compound	symmetry	case	theory	calculated lowest direct band-gap energy E_dir [eV]
AlGaO6Sc2	P-6m2	(0001)-plane biaxial strain: -3.6%	r2SCAN	4.046